First-principles data

Zr$_{3}$Fe$_{4}$Si$_{4}$ (Immm, No. 71) was studied in r²SCAN+rVV10, where its formation energy equals -0.64 eV atom⁻¹. Within r²SCAN, the (11-20) surface of Co3Ru4 (R-3m) (remark: perhaps lowered by a distortion) is found to have a surface energy γ of 2.30 J/m2.